| Compound | Functional | Remark | Result |
|---|---|---|---|
| film of YRh₂(110) on YFeO₃(100) | r2SCAN+rVV10 | - | shortest nearest-neighbour distance across the interface 2.21 Å; potential step due to the interface dipole -0.05 eV |
| bilayer of InSiS₃ | r2SCAN+rVV10 | this method failed a lab check: work of separation | reversible work of separation per unit interface area 0.241 J m-2 |
| Ag(111) on Zr-ended Zr2SnC(0001) (211 MAX structure) | r2SCAN+rVV10 | - | interfacial cleavage energy 2.94 J m-2; Wad (capped at 2γ_metal) 2.48 J m-2; Young contact angle θY 0 °; interface spacing 2.53 Å |
| junction between Si₀.₆₈₇₅Ge₀.₃₁₂₅ and Si₀.₃₇₅Ge₀.₅Sn₀.₁₂₅ (substrate: Si₀.₂₅Ge₀.₇₅(001)) | HSE06 + SOC | - | conduction band offset ΔEc (positive if lower in Si₀.₆₈₇₅Ge₀.₃₁₂₅) 0.353 eV; valence band offset ΔEv (positive if lower in Si₀.₃₇₅Ge₀.₅Sn₀.₁₂₅) -0.391 eV; theoretical band gap Eg of Si₀.₆₈₇₅Ge₀.₃₁₂₅ 0.730 eV; theoretical band gap Eg of Si₀.₃₇₅Ge₀.₅Sn₀.₁₂₅ 0.693 eV |